Relaxed structures from a DFT study of O on P's site at the P core of the 30° Shockley partial in GaP (F-43m)

They can include metastable forms and reference structures, such as a clean host or a free molecule. Learned potentials proposed many of the starting structures, and made any amorphous part.

The defect in the dipole's cell (Ga288OP287, charge +1), relaxed in r2SCAN:
576
Lattice="20.6184 -18.908 0.9328 19.5518 18.908 -0.8187 0 0 15.4207" pbc="T T T"
P 12.015 9.049 -0.343
Ga 27.619 9.81 -0.277
P 16.525 5.892 -0.174
Ga 25.438 6.658 -0.198
P 18.731 9.025 -0.156
P 25.408 9.019 -0.203
Ga 14.261 9.826 -0.223
Ga 20.959 9.793 -0.152
P 14.29 12.192 -0.197
P 21.065 2.738 -0.067
Ga 16.589 3.535 -0.11
Ga 23.284 3.522 -0.092
P 23.219 5.881 -0.146
Ga 18.759 6.665 -0.143
P 20.95 12.156 -0.119
Ga 23.17 12.893 -0.149
Ga 16.532 12.972 -0.126
P 23.152 15.281 -0.073
Ga 21.174 0.381 0.044
P 16.604 15.333 -0.042
Ga 18.843 16.135 -0.018
P 12.404 -0.442 0.145
Ga 14.582 0.396 0.053
Ga 25.829 -2.745 0.229
Ga 12.488 -2.807 0.276
P 28.172 -6.662 0.388
P 30.433 -3.444 0.388
Ga 10.315 -6.066 0.451
Ga 30.413 -5.829 0.48
P 10.339 -3.745 0.46
P 8.067 -6.749 0.567
Ga 5.842 -3.239 0.645
Ga 32.702 -2.698 0.826
O 5.99 0.03 0.871
Ga 4.062 0.434 0.937
P 39.677 -0.408 1.061
Ga 37.464 0.401 1.118
P 32.885 -0.353 1.23
P 4.103 2.796 1.161
Ga 6.334 3.627 1.233
P 6.39 5.964 1.323
Ga 33.171 3.603 1.441
P 33.203 5.953 1.476
Ga 8.649 6.688 1.504
P 9.119 -0.6 1.601
P 10.97 2.706 1.629
P 30.959 2.885 1.608
Ga 28.759 6.721 1.609
P 28.742 9.07 1.631
Ga 10.9 9.872 1.56
Ga 13.207 3.534 1.737
P 13.155 5.894 1.66
P 26.559 5.896 1.722
Ga 15.397 6.677 1.74
P 15.384 9.04 1.718
Ga 24.297 9.79 1.736
P 17.715 2.745 1.84
P 24.404 2.743 1.839
Ga 19.943 3.524 1.849
Ga 26.616 3.532 1.775
P 19.879 5.883 1.792
Ga 22.105 6.659 1.783
P 22.075 9.02 1.773
Ga 17.62 9.818 1.77
P 17.639 12.182 1.804
P 24.288 12.155 1.768
Ga 19.867 12.967 1.826
P 28.894 -0.389 1.881
Ga 24.534 0.385 1.936
P 19.929 15.333 1.902
Ga 22.15 16.139 1.913
P 15.625 -0.4 2.026
P 22.318 -0.404 1.972
Ga 11.24 0.387 2.002
Ga 17.844 0.39 1.986
P 18.027 -16.14 2.12
Ga 20.248 -15.343 2.09
P 20.229 -3.543 2.107
Ga 15.771 -2.758 2.131
Ga 22.455 -2.76 2.109
P 20.303 -12.983 2.165
Ga 15.866 -12.182 2.221
Ga 22.531 -12.191 2.177
P 15.868 -9.825 2.245
P 22.552 -9.83 2.203
Ga 18.089 -9.043 2.203
Ga 24.786 -9.042 2.246
P 18.065 -6.684 2.187
P 24.779 -6.682 2.22
Ga 20.289 -5.901 2.172
P 13.563 -3.56 2.221
P 26.976 -3.532 2.198
Ga 29.21 -2.707 2.239
Ga 30.95 0.626 2.24
Ga 13.61 -5.922 2.261
Ga 27.017 -5.891 2.289
Ga 9.194 -2.883 2.306
P 29.286 -9.846 2.393
Ga 11.418 -9.08 2.37
P 11.401 -6.727 2.398
P 31.54 -6.658 2.443
Ga 6.952 -5.994 2.511
Ga 7.097 0.43 2.478
P 6.976 -3.598 2.584
Ga 33.792 -5.905 2.652
P 33.849 -3.544 2.735
Ga 36.114 -2.773 2.826
P 2.859 -0.406 2.807
Ga 0.617 0.404 2.881
P 36.36 -0.416 3.025
Ga 34.162 0.365 3.126
P 7.475 2.722 3.119
P 34.259 2.756 3.325
Ga 32.098 6.719 3.424
Ga 9.765 3.454 3.481
Ga 29.89 3.692 3.547
P 9.769 5.843 3.462
P 29.86 6.017 3.538
P 12.015 9.048 3.514
Ga 12.011 6.669 3.564
Ga 14.258 9.83 3.634
Ga 27.628 9.826 3.574
P 14.341 2.743 3.704
P 27.73 2.755 3.696
Ga 16.583 3.528 3.749
P 16.523 5.888 3.682
P 23.227 5.885 3.708
Ga 18.758 6.667 3.713
Ga 25.446 6.671 3.655
P 18.737 9.028 3.699
P 25.415 9.032 3.654
Ga 20.965 9.808 3.705
P 14.282 12.198 3.66
P 20.975 12.173 3.739
Ga 16.523 12.974 3.734
Ga 23.195 12.953 3.716
Ga 27.805 0.372 3.825
P 21.07 2.742 3.785
Ga 23.287 3.524 3.761
P 16.586 15.336 3.822
P 23.247 15.32 3.794
Ga 18.823 16.136 3.842
P 18.991 -0.402 3.906
P 25.606 -0.404 3.903
Ga 14.455 0.392 3.925
Ga 21.202 0.385 3.889
P 21.356 -16.138 4.008
Ga 23.584 -15.336 4.028
Ga 19.109 -2.758 4.025
P 12.201 -0.415 4.03
Ga 16.913 -15.347 4.064
P 16.966 -12.982 4.133
P 23.649 -12.975 4.106
Ga 19.187 -12.194 4.1
P 19.2 -9.831 4.128
Ga 21.427 -9.045 4.127
P 21.41 -6.685 4.108
Ga 16.951 -5.905 4.115
Ga 23.642 -5.903 4.133
P 16.894 -3.547 4.055
P 23.587 -3.546 4.06
Ga 12.431 -2.768 4.134
Ga 25.818 -2.754 4.093
Ga 25.882 -12.174 4.179
P 25.916 -9.814 4.191
Ga 14.759 -9.051 4.184
P 14.734 -6.695 4.174
P 28.175 -6.658 4.243
P 30.448 -3.44 4.238
P 12.546 -9.844 4.267
Ga 28.163 -9.033 4.295
Ga 10.261 -5.903 4.313
Ga 30.418 -5.826 4.334
P 10.209 -3.508 4.327
P 8.059 -6.719 4.429
Ga 5.897 -2.768 4.55
P 6.169 -0.406 4.559
Ga 32.739 -2.729 4.668
Ga 31.019 0.623 4.723
Ga 3.934 0.403 4.767
P 39.638 -0.403 4.905
Ga 37.42 0.399 4.987
P 4.088 2.763 5.011
P 33.074 -0.41 5.073
Ga 6.338 3.545 5.057
P 6.393 5.909 5.164
Ga 33.192 3.608 5.275
P 33.211 5.957 5.332
P 30.995 2.869 5.424
Ga 8.642 6.674 5.351
Ga 10.896 9.869 5.414
P 10.935 2.678 5.504
P 13.147 5.879 5.519
Ga 28.754 6.733 5.488
P 28.739 9.081 5.493
Ga 13.188 3.512 5.598
Ga 26.607 3.538 5.612
P 19.882 5.885 5.646
P 26.555 5.901 5.577
Ga 15.391 6.67 5.594
Ga 22.107 6.662 5.635
P 15.381 9.034 5.571
P 22.076 9.022 5.627
Ga 17.618 9.814 5.623
Ga 24.296 9.797 5.592
P 24.287 12.156 5.627
P 29.071 -0.34 5.726
P 17.722 2.746 5.692
P 24.398 2.744 5.695
Ga 19.948 3.527 5.702
P 17.638 12.177 5.655
Ga 19.866 12.965 5.674
P 19.922 15.328 5.749
Ga 22.141 16.135 5.735
P 15.656 -0.403 5.824
P 22.295 -0.406 5.842
Ga 17.866 0.391 5.809
Ga 24.502 0.385 5.816
Ga 20.235 -15.342 5.946
P 18.012 -16.141 5.977
P 20.298 -12.981 6.019
Ga 22.525 -12.186 6.032
P 18.063 -6.683 6.047
Ga 20.287 -5.901 6.03
P 13.565 -3.564 6.041
P 20.225 -3.543 5.968
Ga 15.772 -2.761 5.97
Ga 22.45 -2.761 5.968
Ga 11.168 0.371 6.043
Ga 15.871 -12.179 6.075
P 15.869 -9.822 6.104
P 22.552 -9.825 6.058
Ga 18.089 -9.042 6.061
Ga 24.787 -9.035 6.107
P 24.786 -6.673 6.077
Ga 13.614 -5.924 6.101
Ga 27.026 -5.879 6.144
P 26.998 -3.514 6.051
Ga 29.239 -2.675 6.087
P 29.282 -9.856 6.246
Ga 11.418 -9.08 6.193
P 11.403 -6.729 6.19
P 31.534 -6.66 6.3
Ga 6.941 -5.966 6.377
P 6.942 -3.612 6.449
Ga 9.152 -2.88 6.378
Ga 33.785 -5.904 6.517
P 33.835 -3.541 6.613
Ga 36.096 -2.761 6.692
P 2.771 -0.404 6.66
Ga 0.569 0.407 6.727
Ga 7.088 0.425 6.661
P 36.299 -0.399 6.914
Ga 34.08 0.422 7.043
P 7.459 2.748 7.005
P 9.149 -0.59 7.061
P 34.246 2.787 7.19
Ga 9.755 3.475 7.347
P 9.764 5.855 7.318
Ga 32.091 6.725 7.277
Ga 29.898 3.587 7.381
P 29.876 5.948 7.382
Ga 12.009 6.674 7.418
P 12.015 9.05 7.367
Ga 27.616 9.829 7.431
P 27.713 2.771 7.541
P 16.53 5.896 7.536
Ga 25.439 6.663 7.512
P 25.41 9.023 7.508
Ga 14.26 9.827 7.487
P 14.287 12.192 7.513
Ga 27.883 0.418 7.619
P 14.366 2.745 7.556
P 21.065 2.74 7.644
Ga 16.594 3.541 7.6
Ga 23.284 3.524 7.618
P 23.22 5.883 7.565
Ga 18.763 6.672 7.567
P 18.737 9.031 7.554
Ga 20.964 9.809 7.559
P 20.967 12.171 7.593
Ga 16.528 12.971 7.585
Ga 23.184 12.953 7.565
P 23.212 15.315 7.639
P 25.666 -0.392 7.73
P 16.594 15.332 7.669
Ga 18.83 16.135 7.694
P 12.464 -0.438 7.848
P 18.955 -0.399 7.772
Ga 14.621 0.4 7.761
Ga 21.173 0.382 7.754
P 21.345 -16.137 7.859
Ga 16.912 -15.344 7.925
Ga 23.577 -15.334 7.872
P 16.876 -3.541 7.913
P 23.595 -3.539 7.913
Ga 19.096 -2.756 7.881
Ga 25.828 -2.745 7.94
P 16.966 -12.98 7.989
P 23.645 -12.976 7.955
Ga 19.187 -12.193 7.957
Ga 25.888 -12.201 8.021
P 19.203 -9.831 7.983
P 25.918 -9.833 8.042
Ga 14.748 -9.048 8.04
Ga 21.43 -9.043 7.983
P 14.719 -6.688 8.032
P 21.415 -6.683 7.963
Ga 16.94 -5.902 7.972
Ga 23.647 -5.898 7.988
Ga 12.487 -2.804 7.987
P 12.526 -9.825 8.121
Ga 28.16 -9.041 8.148
P 28.171 -6.664 8.099
P 30.434 -3.444 8.099
Ga 10.312 -6.058 8.16
Ga 30.412 -5.83 8.191
P 10.339 -3.742 8.166
P 8.064 -6.733 8.276
Ga 5.857 -2.78 8.396
Ga 32.704 -2.697 8.537
P 5.914 -0.403 8.54
Ga 3.766 0.431 8.643
P 39.653 -0.407 8.772
Ga 37.45 0.398 8.83
P 32.897 -0.353 8.942
P 4.059 2.777 8.868
Ga 6.325 3.546 8.929
P 6.386 5.908 9.031
Ga 33.173 3.601 9.151
P 33.204 5.952 9.186
Ga 8.639 6.671 9.211
P 9.208 -0.595 9.331
P 10.979 2.703 9.335
P 30.961 2.884 9.317
Ga 28.76 6.721 9.316
P 28.744 9.069 9.333
Ga 10.896 9.866 9.27
Ga 13.209 3.536 9.443
P 13.159 5.896 9.369
P 26.56 5.895 9.43
Ga 15.399 6.679 9.449
P 15.384 9.041 9.428
Ga 24.298 9.8 9.442
P 24.404 2.744 9.549
Ga 26.616 3.532 9.485
P 19.88 5.885 9.502
Ga 22.105 6.663 9.492
P 22.077 9.023 9.482
Ga 17.62 9.819 9.479
P 17.636 12.181 9.513
P 24.293 12.16 9.47
Ga 19.863 12.966 9.528
P 28.899 -0.389 9.591
Ga 24.532 0.385 9.647
P 17.716 2.746 9.551
Ga 19.943 3.527 9.56
P 19.917 15.328 9.611
Ga 22.136 16.13 9.585
P 15.638 -0.398 9.744
P 22.316 -0.403 9.684
Ga 11.3 0.381 9.701
Ga 17.853 0.392 9.702
P 18.017 -16.141 9.831
Ga 20.235 -15.34 9.8
P 20.228 -3.542 9.817
Ga 15.772 -2.756 9.843
Ga 22.454 -2.759 9.82
P 20.299 -12.98 9.875
Ga 15.867 -12.183 9.932
Ga 22.527 -12.19 9.887
P 22.551 -9.83 9.914
Ga 18.088 -9.044 9.913
P 18.064 -6.685 9.897
P 24.779 -6.686 9.931
Ga 20.288 -5.901 9.882
P 13.564 -3.559 9.932
P 26.976 -3.532 9.909
Ga 29.21 -2.707 9.949
Ga 30.957 0.625 9.95
P 15.868 -9.826 9.955
Ga 24.787 -9.048 9.958
Ga 13.61 -5.92 9.972
Ga 27.016 -5.893 10
Ga 9.186 -2.882 10.016
P 29.28 -9.858 10.103
Ga 11.419 -9.078 10.08
P 11.401 -6.725 10.107
P 31.537 -6.662 10.154
Ga 6.948 -5.958 10.216
P 6.969 -3.6 10.271
Ga 33.789 -5.907 10.364
P 33.848 -3.545 10.448
Ga 7.215 0.397 10.384
Ga 36.113 -2.773 10.54
P 2.739 -0.411 10.571
Ga 0.544 0.407 10.629
P 36.371 -0.416 10.752
Ga 34.17 0.363 10.845
P 7.494 2.716 10.851
P 34.259 2.755 11.038
Ga 32.099 6.719 11.134
Ga 9.774 3.456 11.186
P 9.772 5.843 11.17
P 29.86 6.016 11.246
P 12.016 9.048 11.224
Ga 29.891 3.691 11.256
Ga 12.012 6.67 11.271
Ga 14.259 9.831 11.344
Ga 27.632 9.812 11.279
P 14.339 2.743 11.414
P 27.73 2.755 11.406
P 16.522 5.888 11.392
P 23.226 5.883 11.417
Ga 18.757 6.666 11.423
Ga 25.445 6.668 11.363
P 18.736 9.028 11.408
P 25.415 9.028 11.358
Ga 20.964 9.807 11.412
P 14.282 12.199 11.371
P 20.975 12.172 11.443
Ga 23.196 12.949 11.409
Ga 16.524 12.974 11.444
Ga 27.807 0.372 11.534
P 21.069 2.741 11.496
Ga 16.581 3.528 11.46
Ga 23.286 3.523 11.471
P 16.587 15.336 11.536
P 23.248 15.317 11.477
P 18.991 -0.402 11.624
P 25.608 -0.404 11.612
Ga 14.462 0.394 11.643
Ga 21.202 0.385 11.603
Ga 18.824 16.137 11.554
P 21.338 -16.136 11.72
Ga 23.569 -15.33 11.731
Ga 19.109 -2.759 11.736
Ga 16.913 -15.349 11.778
P 16.966 -12.984 11.845
P 23.643 -12.974 11.817
Ga 19.187 -12.195 11.813
P 19.2 -9.832 11.839
Ga 21.427 -9.046 11.838
P 21.41 -6.686 11.819
Ga 16.951 -5.905 11.827
Ga 23.642 -5.903 11.842
P 16.894 -3.547 11.767
P 23.586 -3.546 11.769
Ga 12.435 -2.767 11.847
Ga 25.818 -2.754 11.802
P 12.21 -0.414 11.75
Ga 25.885 -12.196 11.882
P 25.918 -9.829 11.899
Ga 14.759 -9.051 11.894
P 14.734 -6.695 11.885
P 30.447 -3.441 11.95
P 12.545 -9.845 11.976
Ga 28.161 -9.039 12.004
P 28.174 -6.662 11.953
Ga 10.263 -5.906 12.023
Ga 30.417 -5.828 12.044
P 10.213 -3.51 12.036
P 8.066 -6.737 12.115
Ga 5.9 -2.775 12.226
Ga 32.739 -2.73 12.381
P 6.165 -0.418 12.441
Ga 31.021 0.623 12.433
Ga 3.936 0.403 12.453
P 39.646 -0.406 12.674
Ga 37.426 0.398 12.73
P 4.087 2.763 12.708
P 33.075 -0.411 12.787
Ga 6.34 3.532 12.774
P 6.396 5.899 12.878
Ga 33.192 3.608 12.987
P 33.211 5.956 13.043
P 30.995 2.869 13.135
Ga 8.643 6.671 13.059
Ga 10.896 9.868 13.124
P 10.923 2.682 13.218
P 13.144 5.878 13.229
Ga 28.755 6.728 13.198
P 28.741 9.075 13.201
Ga 13.185 3.51 13.309
Ga 26.607 3.536 13.321
P 26.555 5.899 13.287
Ga 15.39 6.668 13.304
Ga 22.105 6.655 13.345
P 15.381 9.033 13.281
P 22.071 9.015 13.335
Ga 17.619 9.814 13.332
Ga 24.293 9.779 13.297
P 24.28 12.139 13.326
P 29.071 -0.339 13.436
P 17.719 2.744 13.403
P 24.398 2.743 13.405
Ga 19.945 3.523 13.413
P 19.879 5.881 13.356
P 17.641 12.179 13.364
Ga 19.87 12.967 13.376
Ga 22.16 16.139 13.405
P 15.646 -0.405 13.547
Ga 17.859 0.389 13.526
Ga 24.503 0.384 13.526
P 19.937 15.334 13.457
P 22.297 -0.406 13.554
P 18.013 -16.14 13.693
Ga 20.236 -15.343 13.661
P 20.298 -12.982 13.734
Ga 22.526 -12.186 13.745
Ga 20.287 -5.902 13.741
P 20.226 -3.544 13.678
Ga 15.773 -2.762 13.683
Ga 22.451 -2.762 13.678
Ga 11.135 0.378 13.743
Ga 15.871 -12.179 13.787
P 15.869 -9.823 13.815
P 22.552 -9.826 13.769
Ga 18.09 -9.042 13.772
Ga 24.787 -9.036 13.811
P 18.063 -6.684 13.758
P 24.786 -6.674 13.784
Ga 13.615 -5.925 13.813
P 13.566 -3.565 13.754
P 26.998 -3.514 13.76
Ga 29.238 -2.675 13.797
Ga 11.418 -9.083 13.904
P 11.404 -6.731 13.901
Ga 27.026 -5.879 13.853
P 29.282 -9.859 13.956
P 31.535 -6.661 14.011
Ga 6.951 -6.041 14.066
P 6.965 -3.671 14.1
Ga 9.166 -2.889 14.089
Ga 33.786 -5.905 14.228
P 33.836 -3.542 14.326
Ga 36.097 -2.762 14.406
P 2.908 -0.41 14.421
Ga 0.655 0.401 14.479
P 36.292 -0.4 14.639
Ga 6.973 0.431 14.604
P 9.064 -0.603 14.787
Ga 34.075 0.423 14.76
P 7.436 2.757 14.754
P 34.247 2.788 14.903
P 9.76 5.854 15.03
Ga 32.091 6.724 14.988
Ga 9.747 3.472 15.068
Ga 29.897 3.587 15.092
P 29.875 5.948 15.094
Ga 12.007 6.671 15.128
Ga 27.883 0.418 15.328
P 14.357 2.742 15.267
P 27.712 2.771 15.251
P 25.666 -0.393 15.44
P 18.955 -0.401 15.483
P 21.366 -16.139 15.571
Ga 16.913 -15.343 15.639
Ga 23.594 -15.337 15.579
P 16.878 -3.543 15.624
P 23.596 -3.54 15.622
Ga 19.097 -2.758 15.592
P 16.966 -12.98 15.702
P 23.652 -12.978 15.667
Ga 19.187 -12.193 15.669
Ga 25.889 -12.187 15.724
P 19.204 -9.831 15.694
P 25.918 -9.823 15.748
Ga 21.43 -9.044 15.694
P 14.72 -6.69 15.743
P 21.415 -6.684 15.674
Ga 16.941 -5.903 15.683
Ga 23.647 -5.899 15.696
P 12.526 -9.826 15.832
Ga 14.748 -9.049 15.75
Ga 28.162 -9.038 15.856
